Crystal	Space group	Method	Result
rhombohedral SrIrCu2	No. 166	r2SCAN	electric field gradient V_zz at Ir 14.5 ×10²¹ V/m²; EFG asymmetry parameter η at the Ir site 0.00
orthorhombic IrAu2Zn8	No. 71	r2SCAN	electric field gradient V_zz at Ir -6.64 ×10²¹ V/m²; EFG asymmetry parameter η at the Ir site 0.52; Ir quadrupolar coupling constant C_Q (absolute value) 131 MHz; highest NQR transition frequency for Ir 68.5 MHz; electric field gradient V_zz at Au 11.8 ×10²¹ V/m²; EFG asymmetry parameter η at the Au site 0.40
Ba2PdAu4Ge3	P-4m2	r2SCAN	electric field gradient V_zz at Ba 0.95 ×10²¹ V/m²
monoclinic AuSi	No. 12	r2SCAN	electric field gradient V_zz at Au 34.4 ×10²¹ V/m²; EFG asymmetry parameter η at the Au site 0.72; Au quadrupolar coupling constant C_Q (absolute value) 455 MHz; highest NQR transition frequency for Au 246 MHz
monoclinic HgSn3SbAs	No. 11	r²SCAN+rVV10	electric field gradient V_zz at Hg -15.0 ×10²¹ V/m²; EFG asymmetry parameter η at the Hg site 0.60; Hg quadrupolar coupling constant C_Q (absolute value) 140 MHz; highest NQR transition frequency for Hg 74.1 MHz
monoclinic CoPt	No. 12	r2SCAN	electric field gradient V_zz at Pt 6.88 ×10²¹ V/m²; EFG asymmetry parameter η at the Pt site 0.57
tetragonal ZrPd2Au	No. 139	r2SCAN	electric field gradient V_zz at Au -24.4 ×10²¹ V/m²; EFG asymmetry parameter η at the Au site 0.00; Au quadrupolar coupling constant C_Q (absolute value) 322 MHz; highest NQR transition frequency for Au 161 MHz
orthorhombic AuP3	No. 59	r2SCAN	electric field gradient V_zz at Au -7.68 ×10²¹ V/m²; EFG asymmetry parameter η at the Au site 0.87; Au quadrupolar coupling constant C_Q (absolute value) 102 MHz; highest NQR transition frequency for Au 56.8 MHz
tetragonal Ba3Sr4In	No. 123	r2SCAN	electric field gradient V_zz at In -5.77 ×10²¹ V/m²; EFG asymmetry parameter η at the In site 0.00; In quadrupolar coupling constant C_Q (absolute value) 108 MHz; highest NQR transition frequency for In 18.0 MHz
hexagonal BaAuAs	No. 194	r²SCAN+rVV10	electric field gradient V_zz at Au 48.5 ×10²¹ V/m²; EFG asymmetry parameter η at the Au site 0.00
orthorhombic Pd6Cu2Au	No. 69	r2SCAN	electric field gradient V_zz at Au 4.58 ×10²¹ V/m²; EFG asymmetry parameter η at the Au site 0.78
tetragonal Sc5Mg2Ir2Pd	No. 127	r2SCAN	electric field gradient V_zz at Ir -19.7 ×10²¹ V/m²; EFG asymmetry parameter η at the Ir site 0.63
orthorhombic Mo2IrPt	No. 47	r2SCAN	electric field gradient V_zz at Mo -0.55 ×10²¹ V/m²; EFG asymmetry parameter η at the Mo site 0.01; Mo quadrupolar coupling constant C_Q (absolute value) 0.290 MHz; highest NQR transition frequency for Mo 0.087 MHz; electric field gradient V_zz at Ir 7.84 ×10²¹ V/m²; EFG asymmetry parameter η at the Ir site 0.57
monoclinic RbCuAu2S2	No. 12	r²SCAN+rVV10	electric field gradient V_zz at Au -45.0 ×10²¹ V/m²; EFG asymmetry parameter η at the Au site 0.09; Au quadrupolar coupling constant C_Q (absolute value) 595 MHz; highest NQR transition frequency for Au 298 MHz
BaNiAuGa2	P4/nmm	r2SCAN	electric field gradient V_zz at Au -2.00 ×10²¹ V/m²; EFG asymmetry parameter η at the Au site 0.00; Au quadrupolar coupling constant C_Q (absolute value) 26.5 MHz; highest NQR transition frequency for Au 13.3 MHz
orthorhombic Ca3Pt4Ge4	No. 71	r2SCAN	electric field gradient V_zz at Pt -18.7 ×10²¹ V/m²; EFG asymmetry parameter η at the Pt site 0.46